According to HSE06, substrate-free 1L-GaSe with one adsorbed Au atom (remark: such sites, shapes and spins missed their lab check) has a z(Au) − z(outer atomic plane), charge state q = 0 of 2.24 angstrom, an atomic charge of Au by Bader partitioning, total charge 0 of -0.13 e, an overall spin moment when the charge is -1 of 0.0 μB, a distance from Au to the nearest Se atom, charge state q = -1 of 2.95 angstrom, a z(Au) − z(outer atomic plane), charge state q = -1 of 2.08 angstrom and an atomic charge of Au by Bader partitioning, total charge -1 of -0.43 e. According to TASK on r2SCAN geometries, monoclinic β-Ga2O3 (C2/m) with 4.17% of the Ga atoms replaced by Sn (1.6×10²¹ cm⁻³) (periodic array of neutral dopants, site beside 6 O, at the undoped r2SCAN lattice, site symmetry m, no spin-orbit coupling) (remark: not checked against measurements) has an E_F − E_C (rigid-band approximation, undoped host at the same electron concentration) of 1.279 eV and a rigid-band density of states at the Fermi level of the undoped host at the same electron concentration of 2.4e+21 per eV per cm³. At the r2SCAN level, a substrate-free layer, 1.77 nm thick, parallel to the (100) plane of CoSi2 (space group Fm-3m) (13 atomic layers, both faces Si-terminated, 300 K, current along [001]) (remark: not checked against measurements) shows a width-normalized ballistic conductance at ΔE_F = -0.2 eV of 19.4 G₀/nm, a width-normalized ballistic conductance at ΔE_F = -0.1 eV of 20.1 G₀/nm, a width-normalized ballistic conductance at ΔE_F = +0.1 eV of 18.6 G₀/nm and a width-normalized ballistic conductance at ΔE_F = +0.2 eV of 17.2 G₀/nm. According to r2SCAN+rVV10, an SnS-type monolayer of GeSe (at +4% strain along the armchair axis with the other axis held, uniform polarization reversal at fixed lattice, s is the path length over all atoms) (remark: not checked against measurements) has an energy at s = 0.22 Å relative to the initial state of 80.2 meV per 4-atom cell, an energy at s = 0.47 Å relative to the initial state of 371.4 meV per 4-atom cell, an energy at s = 0.7 Å relative to the initial state of 523.9 meV per 4-atom cell, an energy at s = 1.04 Å relative to the initial state of 318.8 meV per 4-atom cell and an energy at s = 1.37 Å relative to the initial state of 233.3 meV per 4-atom cell. According to optB88-vdW//r2SCAN+rVV10, a full inhibitor layer of octylphosphonic acid (bound by OctPO3H2 → PC8H18O3* + ½ H2) on clean Cu(111) surface (1.48 nm² cell, 5.4 molecules per nm²) (remark: r2SCAN+rVV10 missed its lab check on layers' densities and losses) has a mean per-molecule reaction energy (ΔE) of -2.07 eV and an adsorption reaction energy of the weakest-bound molecule in the layer (negative = exothermic) of -1.97 eV. At the unimolecular rate theory on r2SCAN-D4//PBE0-D3(BJ) level, gaseous Ru(cymene)(chd) (10 Pa in 100 Pa of N2, chd: 1,3-cyclohexadiene, cymene: p-cymene) (remark: the same calculation in ωB97M-V missed its lab check on main-group rates; faster routes may be missing) shows a log₁₀ k_uni,tot (s⁻¹), upper bound for one-step decomposition at T = 100 °C of -20.4, a log₁₀ k_uni,tot (s⁻¹), upper bound for one-step decomposition at T = 200 °C of -11.9, a log₁₀ k_uni,tot (s⁻¹), upper bound for one-step decomposition at T = 300 °C of -6.4, a log₁₀ k_uni,tot (s⁻¹), upper bound for one-step decomposition at T = 400 °C of -2.5 and a temperature for an upper-limit total one-step unimolecular decomposition rate of 0.01 s⁻¹ of 415 °C. At the optB88-vdW//rev-vdW-DF2 level, atomic N adsorbed on Rh(111) precovered with 6.0 N per nm² (1.01 nm² cell) (remark: the same calculation in rev-vdW-DF2 missed its lab check on clean surfaces; the layer rearranges into a lower form than its reference) shows a formation energy ΔE_f with respect to gaseous NH3 and H2 of 1.16 eV and a change in adsorption energy relative to the clean surface (positive = weaker binding) of 0.79 eV. At the r2SCAN level, a beryllium substitutional on silicon (BeSi) in 3C-SiC (space group F-43m) shows a Q_Bader(Be), q = -1 of 1.67 e and a Q_Bader(Be), q = -2 of 1.67 e. At the ωB97M-V//r2SCAN+rVV10 level, a full inhibitor layer of (dimethylamino)trimethylsilane (bound by SiMe3(NMe2) + H* → SiC3H9* + C2H7N) on hydroxylated hexagonal La2O3(0001), with 10.0 OH per nm² (1.20 nm² cell, 2.5 molecules per nm²) (remark: r2SCAN+rVV10 missed its lab check on layers' densities and losses; the slab has a lower form; this layer may not form) shows a mean per-molecule reaction energy (ΔE) of -1.21 eV and an adsorption reaction energy of the weakest-bound molecule in the layer (negative = exothermic) of -1.28 eV. At the PBEsol on HSE06 geometries level, a tin–fluorine defect pair (Sn_Si–F_i) in Si (charge 0, spin 1/2, about Cs symmetry, nucleus: Si with 4 Si at 2.36 Å, 4.45 Å from the atom with the most spin, mean of 3 alike) (remark: this charge is never the stable one; probably depends on the cell's size) shows a Voronoi spin population of the atom of 0.006 electrons. At the HSE06 level, Heusler LuCu2In (remark: not checked against measurements) shows a total Fermi surface area, summed over both spins of 20.0 Å⁻², an average Fermi velocity of 9.02 ×10⁵ m/s and a density of states at the Fermi level of 0.263 states/(eV atom). According to r2SCAN, an O atom (bonded to 3 Ga; 3.17 Å from the defect) at interstitial H (charge +1; as a hydroxyl; nearest metals In at 2.4 Å, Ga at 2.5 Å, Ga at 2.6 Å, Ga at 2.8 Å and Ga at 3.0 Å) in non-crystalline In–Ga–Zn oxide with [In]:[Ga]:[Zn] = 1:4:1 (remark: not checked against measurements; a learned potential made the glass; without the cell's charged background, about 0.2 eV higher per unit of positive charge; with the core hole its sign may differ) has an initial-state O 1s core-level binding energy shift relative to the O average in the defect-free film of 0.44 eV and an O 1s binding energy shift in the initial-state approximation, relative to the same atom without the defect of 0.02 eV. According to r2SCAN + spin-orbit coupling, YB4 (space group P4/mbm) (r2SCAN structure) has an average Fermi velocity of 6.99 ×10⁵ m/s. According to r2SCAN-D4/SMD//B3LYP-D4, the Si–O bond-breaking step in the wet etching of SiO2 (modeled by the Si(OSiH3)3-OH cluster) by aqueous HO2⁻ with retention of the etchant's O–O bond (3 further explicit waters, etchant at 1 mol/L, associative path) (remark: this method missed its lab check) has a Δ‡G at 25 °C (greatest increase from the reactants or any preceding local minimum) of 73.2 kJ mol⁻¹ and a common logarithm of the transition-state theory (TST) rate per bond per second in 1 molar etchant at 25 °C of 0.0. At the PBEsol level, antipolar orthorhombic HfO2 (Pbca) with 12.5 cat.% La, 6.25 cat.% Ti and charge-compensating oxygen vacancies (3.12% of O sites) (stress-free, one quasi-random Hf26La4Ti2O62 cell) (remark: not checked against measurements; the polar phase is strongly distorted) shows a relative energy (polar Pca2_1 phase = 0) of -12.3 meV per formula unit. According to binary-encounter-Bethe (BEB) theory on Hartree-Fock orbitals with an ωB97M-V threshold, gaseous SnMe3(NC4H8) (name: trimethyl(pyrrolidino)tin) (remark: not checked against measurements) has a peak electron-impact TICS of 25.1 Å² and an electron energy at which the ionization cross section peaks of 72 eV. At the PBEsol on HSE06 geometries level, an indium–vacancy defect pair (InZn–VZn) in ZnO (charge 0, spin 1/2, about C1 symmetry, nucleus: Zn with 4 O at 1.93 to 2.00 Å, 2.0 Å from the atom with the most spin) shows a ⁶⁷Zn electric quadrupole coupling e²qQ/h of 12.7 MHz and a Voronoi spin population of the atom of 0.013 electrons. At the r2SCAN level, vacant O site near the boundary between non-crystalline HfO2 and non-crystalline InGaZnO4 (2.4 Å into the amorphous InGaZnO4 from interface 1, at a site bonded to 1 Ga + 2 In + 1 Zn, Fermi level at the VBM of amorphous InGaZnO4, against O2 molecules) (remark: one site in one model; includes a wider rearrangement of the stack; not converged with the cell's size; a lower structure may be missing; not checked against measurements) shows a ΔH_f (q = +2) of -0.52 eV. At the HSE06 level, V_O in TiN(001)/m-HfO2(010)/TiN(001) with 7.5 additional O/nm² (4.1 Å from the electrode's outer plane at interface 1, in the monoclinic HfO2, at a site bonded to 3 Hf, 9.4×10¹³ per cm²) (remark: one site in one model; the defect moves or rebonds away from this site; includes another atom's leaving its site; only metastable here; includes a wider rearrangement of the stack; not checked against measurements) shows a defect formation energy at the electrode Fermi level, referenced to O2 molecules of 5.85 eV, a gettering energy of this site's O into the electrode on an inner N site, the N moving towards the interface or into it (negative if exothermic) of 5.28 eV, an energy to transfer this site's O onto an already vacant N site of the electrode (negative if energetically favourable) of 1.11 eV and a segregation energy of this site's O to the nearer interface (negative = segregation favored) of 3.58 eV. At the HSE06 on r2SCAN geometries level, a Ga atom (bonded to 4 O; to 5 O without the defect; 3.77 Å from the defect) at interstitial H (charge +1; as a hydroxyl; nearest metals In at 2.4 Å, In at 2.6 Å, Ga at 2.7 Å, In at 3.1 Å and In at 3.3 Å) in amorphous In-Ga-Zn oxide (In:Ga:Zn = 2:2:1) (remark: such values missed their lab check; a learned potential made the glass; includes a lasting rearrangement of the glass) shows a ⁷¹Ga QCC (C_Q) of -18.2 MHz. At the HISS + transition-state theory with r2SCAN prefactors level, an O vacancy occupied by two H in amorphous Ga-Zn oxide with Ga:Zn = 1:5 (mean over sites) (remark: a learned potential made the glass; not checked against measurements) shows a log10 of the per-second rate, lowest barrier, for 2 M–H → M–H + hydroxyl at charge 0 and 100 °C of -15.4, a log10 of the per-second rate, lowest barrier, for 2 M–H → M–H + hydroxyl at charge 0 and 250 °C of -7.3 and a log10 of the per-second rate, lowest barrier, for 2 M–H → M–H + hydroxyl at charge 0 and 400 °C of -2.7. According to HSE06 ΔSCF on r2SCAN+rVV10 geometries, an O atom (bonded to H and C, and to Mg of the surface; donating an H bond to O) of intact adsorbed EtOH on pristine MgO(100) (coverage 0.71 per nm²) has an O 1s BE (vs. E_vac of the adsorbate-free surface, one-point calibration to experiment) of 537.30 eV and an O 1s binding energy shift relative to the substrate peak of 3.60 eV. At the PBEsol (partly with r2SCAN force constants) + T-matrix and Boltzmann transport level, a titanium substitutional on indium (TiIn) in InAs (charge +1, no free-carrier scattering, 1e20 defects/cm³) (remark: the same calculation in r2SCAN missed its lab check on dopants that give free carriers; the defect's scattering is probably a little low; the host's gap nearly or wholly closes in this functional) shows a mode-averaged phonon-defect scattering rate at ν = 0.5 THz of 0.25 ns⁻¹, a mode-averaged phonon-defect scattering rate at ν = 1 THz of 9.8 ns⁻¹, a mode-averaged phonon-defect scattering rate at ν = 1.5 THz of 51 ns⁻¹ and a mode-averaged phonon-defect scattering rate at ν = 2 THz of 61 ns⁻¹. At the r2SCAN+rVV10 level, the reaction Mo(CO)6 → Mo(CO)5* + CO (neutral ligand's displacement) on NH2/NH-terminated β-Si3N4(0001) (6.0 NH2 nm⁻², 6.0 NH nm⁻²) (1.50 nm² cell) shows a zero-point vibrational contribution to the activation energy out of the adsorbed precursor state of -0.03 eV, a zero-point correction to E_TS, with the separated reactants as the zero of energy of -0.01 eV, a ZPE contribution to the adsorption energy of the precursor state before reaction of 0.01 eV and a change in zero-point energy from the separated reactants to the separated products of -0.03 eV.